r2SCAN meta-GGA run on NaAuRe2O8 (I-4), at 3 GPa finished: effective mass of electrons = 0.86 m₀